Pd1 Pt1 Sn4 in P4/mmm by HISS => DOS near EF (about ±0.4 eV) 0.299 states/eV per atom
Mg1 Rh4 Sb2 Y1 in R-3m, (11-20) slab, 8.9 Å film by DFT-r2SCAN => average nearest-neighbor distance 2.636 Å, distance between the top and bottom atomic planes of the slab 6.849 Å, minimum atomic pair distance r_min 2.498 Å
Ba2 Ge1 O4 in I4/mmm by DFT (LDA) (remark: doubtful: it includes the strain energy of another functional's geometry) => formation enthalpy -2.8 eV/atom
B3 Cs1 H3 in Fm-3m, neutral Cs_i defect, 28-atom cell by DFT-r2SCAN => theoretical largest energy gap near the Fermi level 3.680 eV, theoretical HOMO-LUMO gap 0.000 eV
Nb1 Se8 W3 in Pmm2 by SG4 => DOS near EF (about ±0.4 eV) 0.294 states/eV per atom
O6 Sc1 Ti2 V1 in R3, neutral v_Ti defect (site 2 of 2), 40-atom cell, from the pure elements by r²SCAN+rVV10 (remark: doubtful: it includes the strain energy of another functional's geometry) => formation enthalpy 2.7 eV
Ba3LaO4 in P-1, Cl substituting for O (next to 4 Ba and 2 La), 1 in 16 by r²SCAN+SOC => DOS near EF (about ±0.4 eV) 0.274 states/eV per atom
LaPTe in Pnma by DFT-PBEsol => bulk modulus B 66 GPa
N2 Rb1 V1 in Fd-3m by DFT-HSE06 => lattice constant a 8.204 Å
scheelite LuVO4, (101) slab, 13.5 Å film by r²SCAN+D3(BJ)-ATM => ionization potential 6.4 eV
Co4 Pt2 Ta1 Ti1 in Pmm2, neutral V_Co defect (site 3 of 4), 32-atom cell by r²SCAN+rVV10 (remark: doubtful) => DOS near EF (about ±0.4 eV) 0.447 states/eV per atom, spin polarization near EF -61.80 %, total magnetization of the cell 10 Bohr magnetons, highest spin moment of any atom 1.493 Bohr magnetons
Ge1 Sc2 Si1 V2 in P4mm, Sb_Ge defect, 1 in 4 by DFT-r2SCAN => lattice constant a 3.762 Å, lattice constant c 7.252 Å, average distance from the dopant site to its 9 nearest neighbors 2.796 Å, relative change in mean atomic volume 1.885 %
TaPt12Al3 in P4/mmm, neutral Al vacancy (site 2 of 2), 32-atom cell, from the pure elements by PET-OMAD-S (machine-learned potential) => formation enthalpy 3.4 eV
Mo1 W1 in P4/nmm, (100) slab, 4.4 Å film by N12 => work function Φ 4.2 eV
IrPt2Al3 in Fmmm, Ge substituting for Al (next to 4 Al, 2 Ir and 6 Pt), 1 in 12 by DFT (LDA) (remark: doubtful: it includes the strain energy of another functional's geometry) => substitution energy E_sub 2.0 eV
Sb3 Sc1 Se4 Te2 in Pm by r²SCAN+D3(BJ) => directionally averaged hole effective mass (harmonic mean) 0.216 m0